Calculated properties

K_Ga in wurtzite gallium(III) nitride (charge -2, atom: Ga with 4 N at 1.86 to 1.98 Å, 3.2 Å from the defect) was studied in HSE06 ΔSCF on r2SCAN geometries (remark: such values missed their lab check, which had only other elements), where its core-level Ga 2p binding-energy shift (relative to the perfect crystal) equals -0.98 eV. Within rev-vdW-DF2, the band of the bend of NH bonded to two Si (mixed with the antisymmetric Si-N stretch of NH bonded to two Si; the 2nd highest in wavenumber of 3 such; one mode per cell) at the reacting site after the step N-H* + HfBr4 → N-HfBr3* + HBr on β-Si3N4(0001) with 6.0 NH2 and 6.0 NH per nm² (1.5 nm² cell) (remark: such values missed their lab check in r2SCAN+rVV10; the product may have lower forms) is found to have a harmonic wavenumber of 1127 cm-1. A Ga atom (bonded to 4 O; 3.47 Å from the defect) at an O vacancy holding one H (charge +1; as H on metal; the missing O was bonded to 3 Ga; nearest metals Ga at 1.6 Å, Ga at 2.2 Å, Ga at 2.7 Å, Zn at 3.2 Å and Ga at 3.5 Å) in amorphous ternary oxide containing gallium and zinc in a mole ratio of 2 to 1 was studied in r2SCAN (remark: such values missed their lab check; a learned potential made the glass), where its quadrupole coupling C_Q of ⁷¹Ga equals 29.7 MHz and its field-gradient asymmetry η equals 0.47. Within ωB97X-D3(BJ), the pre-reaction complex of the gas-phase protolysis Ga(CH3O)2(CH3) + CH3OH → Ga(CH3O)3 + CH4 (S = 0) is found to have an entropy at 298 K and 1 bar relative to the separated reactants of -157.6 J/(mol K) and a total Hirshfeld charge on the first reactant's atoms of -0.20 e. Within PBEsol on HSE06 geometries, the S_Ge–Ga_Ge complex in diamond-cubic germanium (space group Fd-3m) (at the measured lattice, charge 0, spin 1/2, about C3v symmetry, nucleus: Ge with 4 Ge at 2.45 to 2.46 Å, 2.45 Å from the atom with the most spin, mean of 6 alike) (remark: the cell is far too small for this state; sensitive to the k-mesh; the isotropic part lacks core polarization) is found to have an isotropic ⁷³Ge hyperfine coupling a of -7.96 MHz and an axial ⁷³Ge hyperfine coupling b (A∥ = a + 2b) of -0.30 MHz. Co(iPr-dad)2 adsorbed on Co/Si-terminated CoSi(100) precovered with 15.4 Si per nm² (1.56 nm² cell, iPr-dad: 1,4-diisopropyl-1,4-diazabutadiene) was studied in optB88-vdW//rev-vdW-DF2 (remark: the same calculation in rev-vdW-DF2 missed its lab check on clean surfaces; the surface itself rearranges; an adsorbed state may be short-lived; the layer is metastable), where its adsorption energy (negative if bound) equals -2.82 eV. gaseous RhH(SH)Cl3 was studied in PBE0-D3(BJ)//ωB97X-D3(BJ) (remark: the singlet is spin-contaminated, so the true gap may be twice this; a species has a lower, rearranged form), where its energy of the singlet relative to the triplet equals 4.5 kJ/mol. Within HSE06, copper interstitial close to the amorphous Al2O3/amorphous InGaZnO4 interface (1.2 Å into the amorphous InGaZnO4 from interface 1, bonded to 4 O at charge +3, bonded to 3 O at charge +1, Fermi level at the VBM of amorphous InGaZnO4, against fcc Cu) (remark: one site in one model; a hybrid's energy for a metal is a doubtful reference; not checked against measurements) is found to have a formation energy (charge +2) of -3.89 eV and a formation energy (charge +1) of -1.85 eV. As on Ga's site next to a vacancy of Ga in zinc-blende GaAs (space group F-43m) (net spin 0 μB at charge -1 and 1 μB at charge -2) was studied in HISS, where its mass-weighted displacement ΔQ between the charge states (-1/-2) equals 2.21 amu^½ Å and its largest displacement of an atom between the charge states (-1/-2) equals 0.11 Å. Within r2SCAN, the (0001) surface of Ti2AlC (space group P63/mmc) (MAX-phase structure, 27.4 Å slab, relaxed in the 1×1 cell, cut between atomic planes 2.28 Å apart, with Ti outermost on one side and Al on the other) (remark: r2SCAN probably overstates the clean faces' magnetism) is found to have a work function (on the side cut with Ti outermost) of 3.83 eV and a work function (on the side cut with Al outermost) of 4.27 eV. a short-circuited Mo(110)/Hf0.5Zr0.5O2(001)/Mo(110) capacitor with a polar Pca2_1 film (8-cation-layer film, cation-ordered, strained bcc Mo electrodes matching the film, abrupt single domain, cubic fluorite taken as zero polarization, Ti in place of Mo in the top electrode's first plane, the top interface at the head of P) was studied in r2SCAN+rVV10 (remark: the same calculation in HSE06 missed its lab check; a band edge is near the Fermi level in r2SCAN+rVV10, so carriers may spill into the film; electrons in the film probably pin an interface's barrier), where its electron barrier (interface that the polarization points away from) equals 1.45 eV, its electron barrier (interface that the polarization points toward) equals 0.31 eV, its hole barrier (interface that the polarization points away from) equals 3.13 eV and its hole barrier (interface that the polarization points toward) equals 4.28 eV. Within optB88-vdW//rev-vdW-DF2, the reaction Ti(N(CH3)2)3(Cp)* → Ti(CH3NCH2)(N(CH3)2)2(Cp)* + H* on N/Ti-terminated TiN(100) (remark: the same calculation in rev-vdW-DF2 missed its lab check; the barrier may be too low, as DFT didn't follow the whole path) is found to have an activation barrier from the adsorbed reactant of 0.93 eV and an energy of the transition state relative to the gas-phase reactant of -0.45 eV. Within PBEsol on HSE06 geometries, an O vacancy (charge +2; 5.9 Å into the monoclinic HfO2 from the interface; nearest its centre are O at 2.1 Å, Hf at 2.3 Å and Hf at 2.3 Å) in a stack of monoclinic HfO2(001)/amorphous SiO2 stack (remark: atoms' shifts narrowly missed their lab check; one small model of the interface) is found to have an initial-state O 1s binding-energy shift caused by the defect (one atom 2.7 Å from the defect's centre, the higher in value of 2 sorts there) of 0.53 eV, an initial-state O 1s binding-energy shift caused by the defect (mean over 2 atoms 2.9 Å from the defect's centre, the lower in value of 2 sorts there) of 0.40 eV, an initial-state O 1s binding-energy shift caused by the defect (one atom 2.9 Å from the defect's centre, the higher in value of 2 sorts there) of 0.47 eV, an initial-state O 1s binding-energy shift caused by the defect (one atom 3.0 Å from the defect's centre) of 0.36 eV, an initial-state O 1s binding-energy shift caused by the defect (one atom 3.4 Å from the defect's centre) of 0.33 eV and an initial-state Hf 4f binding-energy shift caused by the defect (one atom 3.6 Å from the defect's centre, the lower in value of 2 sorts there) of 0.32 eV. The reaction ZrBr3* + F* → Zr vacancy + ZrFBr3(g) at a top Zr atom (originally bonded to 6 F; already out on the surface, 6.4 Å from its lattice site) on fluorinated m-ZrO2(-111), F areal density 18.0 × 10¹⁴ cm⁻² (rebuilt surface geometry, in-plane cell area 1.33 nm²) was studied in r2SCAN+rVV10 (remark: not checked against measurements; the surface has many rebuilt forms, and lower ones may exist; the surface is metastable, as it has a lower form), where its desorption energy of the etch product equals 2.55 eV. Within r2SCAN-D4/SMD//B3LYP-D4, the Ge-Ge bond of the germanium cluster model GeH(GeH3)(OH)-GeH3 undergoing oxidation by H2O2 plus HCl in aqueous solution (3 extra explicit H2O, preassociated etchant at 1 mol/L, multistep oxidation) (remark: this method missed its lab check; no saddle was found, so a constrained structure stands in for it) is found to have a Gibbs energy of the first transition state relative to the separated reactants (Ge-O forms, 25 °C) of 24.5 kJ/mol. H loss from adsorbed CH3CHCH2 to give CH2CHCH2* and H* on the Al/Rh termination of RhAl(110) after preadsorption of 5.9 Al(CH3)/nm² (surface cell area 1.01 nm²) was studied in harmonic transition-state theory on optB88-vdW//rev-vdW-DF2 (remark: the same calculation in rev-vdW-DF2 missed its lab check on clean surfaces' barriers; the surface itself rearranges; an adsorbed state may be short-lived; the layer rearranges into a higher form than its reference, and a lower one may exist), where its log10 of the backward rate constant in s⁻¹ (300 °C, per site at unit coverages) equals 0.0.